DFT results

* CsBeCl3 (space group C2/m): r²SCAN+rVV10 K0 16 GPa
* cesium cadmium zinc fluoride Cs2CdZnF6 (space group No. 225): r2SCAN electron band mass 0.44 m0
* intermetallic BaMg2AuGa (space group No. 107): r2SCAN ħω_p 3.99 eV, Fermi velocity vF (rms) 4.66 ×10⁵ m/s, product of resistivity and mean free path 17.2 ×10⁻¹⁶ Ω m², lowest plasma frequency ωp 3.54 eV, largest principal plasma frequency 4.76 eV, product of bulk resistivity and mean free path (ρ0λ) along the optimal axis 16.1 ×10⁻¹⁶ Ω m²
* silver gallium telluride AgGaTe3 (space group No. 15): r²SCAN+rVV10 shifted to the HSE06 gap 589 nm refractive index along an indicatrix axis inclined at 4° to a 2.31, refractive index along the b axis at 589 nm 3.15, refractive index at 589 nm for light polarized nearly perpendicular to the ab plane 3.96
* barium cerium tantalum nitride Ba2CeTa2N6 (space group No. 139): r2SCAN Pugh's ratio B/G 1.99, longitudinal speed of sound 5.23 km/s, transverse elastic wave velocity vt 2.87 km/s, Debye sound velocity vD 3.20 km/s, θ_Debye 379 K, minimum lattice thermal conductivity κ_min 0.97 W m-1 K-1
* C13H16Br2Zr (space group No. 2): r²SCAN+rVV10 C–H nearest-neighbor distance 1.08 angstrom, nearest-neighbour spacing d(C–C) 1.37 angstrom, Zr–C nearest-neighbor distance 2.47 angstrom, Zr–Br nearest-neighbor distance 2.61 angstrom
* HfPdCu4 (space group F-43m): r2SCAN unscreened free-electron (Drude) plasma energy 3.20 eV, energy of the lowest-lying plasmon 9.62 eV, opaque-surface solar absorptance α_sol 40 %, VLT (10 nm film) 18 %, average interband contribution to Im(ε) in the 800–2500 nm range 40
* Ca3Ag2Sn3 (space group Cmcm): r2SCAN K0 51 GPa
* ruthenium oxide Ru2O5 (space group No. 12): r2SCAN (remark: With all its spins parallel, the crystal lies 106 meV per spin above this order in r2SCAN, which is far less than in the model. So its spins don't follow the model, and none of these values can be relied on) average ruthenium spin moment with its induced spin polarisation included 1.86 μB
* potassium scandium protactinium telluride K3Sc2PaTe6 (space group No. 12): r²SCAN+rVV10 mean Bader charge on potassium atoms 0.78 e, mean Bader charge on scandium atoms 1.67 e, mean Bader charge on protactinium atoms 1.86 e, mean Bader charge on tellurium atoms -1.26 e
* intermetallic Sc2NiPd (space group No. 123): r2SCAN ħω_p 6.21 eV, Fermi velocity vF (rms) 6.36 ×10⁵ m/s, product of resistivity and mean free path 8.37 ×10⁻¹⁶ Ω m², lowest plasma frequency ωp 6.19 eV, largest principal plasma frequency 6.26 eV, product of bulk resistivity and mean free path (ρ0λ) along the optimal axis 8.27 ×10⁻¹⁶ Ω m²
* CePtZn (space group Pnma): r2SCAN Zn 3d orbital occupancy per atom 9.9, mean energy of the filled zinc 3d states measured from the Fermi level -7.26 eV
* calcium nickel chloride Ca3NiCl8 (space group No. 166): r²SCAN+U+rVV10 shifted to the HSE06 gap n(E ⊥ c) at 589 nm 1.76, c-axis refractive index at 589 nm 1.71
* intermetallic La4Ni2Ag (space group No. 63): r2SCAN absorption cross section per unit volume of a small sphere in water from 400 to 700 nm 21 μm²/μm³, absorption cross section per unit volume of a small sphere in water from 700 to 1350 nm 5.1 μm²/μm³
* K2PdTeS (space group No. 44): r²SCAN+rVV10 shifted to the HSE06 gap refractive index in the long-wavelength limit 2.47, high-frequency dielectric constant 6.10, index of refraction n for 589 nm light 2.92, Δn(λ → ∞) 0.845, birefringence value (Δn) at λ = 589 nm 1.483, direct optical absorption onset E_onset at 1 μm⁻¹ 2.40 eV
* intermetallic W2Ru5Ir (space group No. 139): r2SCAN DOS(EF) 0.71 per eV per atom
* ScRh3 (space group Pm-3m): r2SCAN G 91.9 GPa, elastic modulus 240 GPa, ν 0.31, calculated density 9.93 g cm⁻³, bulk modulus under hydrostatic loading 205 GPa, universal anisotropic index 0.91
* Y2TeSe (space group No. 160): r²SCAN+rVV10 reflectance trough wavelength 470 nm, reflectance at the dip minimum 20 %
* radium manganese tungsten oxide Ra2MnWO6 (space group No. 225): r²SCAN+U shifted to the HSE06 gap direct optical absorption onset E_onset at 10 μm⁻¹ 4.90 eV, α_dir(589 nm) 0.00 per μm, ideal solar cell efficiency for a 0.5 μm thick absorber with direct absorption only 0.4 %
* indium chromium fluoride In2CrF5 (space group No. 2): r²SCAN+U F 2p orbital occupancy per atom 5.6, fluorine 2p band centre (filled states only, valence band top at zero) -6.02 eV
* strontium lead uranium sulfide SrPb2US6 (space group No. 146): r²SCAN+rVV10 V/N 27.8 Å³/atom
* barium tantalum oxide Ba4Ta2O9 (space group No. 15): r2SCAN electron band mass 0.80 m0
* GaZr4S8 (space group R-3m): r²SCAN+rVV10 (remark: metallic, and in good metals electrons carry most of the heat) Pugh's ratio B/G 0.86, longitudinal speed of sound 4.14 km/s, transverse elastic wave velocity vt 2.79 km/s, Debye sound velocity vD 3.05 km/s, θ_Debye 319 K, minimum lattice thermal conductivity κ_min 0.67 W m-1 K-1
* ScRu2Si (space group Fm-3m): r2SCAN L* (CIELAB colour) 74, CIELAB red-green coordinate a* -9, CIELAB yellow-blue coordinate b* 5, C* 10